Simulation summary

compound & space group & case & theory & remark & enthalpy difference with respect to the Pnma structure [meV/atom] \\
\hline
hydrogen chloride & Pm-3m & at 1.5 GPa & rSCAN & doubtful: it includes the strain energy of another functional's geometry & 1851 \\
carbon disulfide & Pa-3 & at 1.5 GPa & r²SCAN+D3(BJ) & - & 6.88 \\